First-principles data

With HSE06 ΔSCF on r2SCAN geometries, we obtain for the nearest metal to an H on metal at an O vacancy holding two H (charge 0) in amorphous In-Zn oxide (In:Zn = 1:3) (remark: not checked against measurements; a learned potential made the glass; some sites include a lasting rearrangement of the glass) a Zn 2p BE shift vs. the defect-free film's Zn mean (average of 7 Zn sites) of 0.18 eV, a Zn 2p binding energy minus its mean value in the defect-free film (minimum over 7 Zn sites) of -0.04 eV, a maximum ΔE_B(Zn 2p) over 7 Zn-occupied sites, referenced to the mean for Zn in the defect-free film of 0.34 eV and a Zn 2p binding energy shift scatter (1σ, 7 sites where the selected atom is Zn) of 0.13 eV. Calculations on a Zn atom (neighbours O at 1.92, 1.96, 1.99 and 2.20 Å; H at 1.69 Å; nearest metal Zn at 2.73 Å; 1.69 Å from the defect) at interstitial H (charge -1; as H on metal; nearest metals Zn at 1.7 Å, In at 1.9 Å, In at 2.6 Å, Zn at 2.7 Å and In at 3.0 Å) in amorphous 2:1:1 indium-gallium-zinc oxide with LAK ΔSCF on r2SCAN geometries (remark: not checked against measurements; a learned potential made the glass; usually not the lowest form at this charge; without the cell's charged background, about 0.2 eV higher per unit of positive charge) yield a Zn 2p BE shift vs. mean Zn BE of the defect-free film of -0.24 eV. Calculations on a Zn atom (neighbours O at 1.82, 1.89 and 2.06 Å; nearest metal Ga at 2.97 Å; 1.95 Å from the defect) at an O vacancy (charge +2; the missing O was bonded to 1 In, 1 Ga and 2 Zn; nearest metals Zn at 2.0 Å, Ga at 2.1 Å, Zn at 2.1 Å, In at 2.9 Å and Zn at 3.1 Å) in low-density amorphous InGaZnO4 (4.75 g/cm³) with LAK ΔSCF on r2SCAN geometries (remark: not checked against measurements; a learned potential made the glass; without the cell's charged background, about 0.2 eV higher per unit of positive charge) yield a Zn 2p BE shift vs. mean Zn BE of the defect-free film of 1.32 eV. With LAK ΔSCF on r2SCAN geometries, we obtain for a Zn atom (neighbours O at 1.94, 1.98 and 2.12 Å; H at 1.66 Å; nearest metal Zn at 2.89 Å; 1.66 Å from the defect) at an O vacancy holding one H (charge +1; as H on metal; the missing O was bonded to 1 Ga and 2 Zn; nearest metals Zn at 1.7 Å, Zn at 1.8 Å, Ga at 2.6 Å, Zn at 3.1 Å and Ga at 3.2 Å) in amorphous 1:1:2 indium-gallium-zinc oxide (remark: not checked against measurements; a learned potential made the glass; without the cell's charged background, about 0.2 eV higher per unit of positive charge) a Zn 2p BE shift vs. mean Zn BE of the defect-free film of 0.17 eV.